RbNaCO3 [#156], -1% strain applied along the [0001] axis by r2SCAN+D4 → calculated band gap 3.54 eV
YAlO3 (yttrium monoaluminate) [#167] by RPBE → calculated band gap 5.13 eV
ZrTa2NbN4 [#65], pressurized to 4.5 GPa by WC → calculated band gap 0.00 eV
3C-carborundum, +2.4% strain applied along the [110] axis by DFT (r2SCAN) → calculated band gap 1.49 eV [lab value: unstrained SiC (3C, F-43m): band gap = 2.3 eV (indirect)]